Computed values

crystal, case, functional, remark, core-level C 1s binding-energy shift (relative to C bonded to 3 H and Al in gaseous AlHMe2) [eV]
"silanol-terminated SiO2 (α-cristobalite, (101) face) with 4.9 single ≡Si–OH sites per nm²", "C atom (bonded to 3 H and Al; one of 2 alike) of intact adsorbed AlHMe2, surface coverage 0.61 nm⁻²", HSE06 ΔSCF on r²SCAN+rVV10 geometries, not checked against measurements, -1.02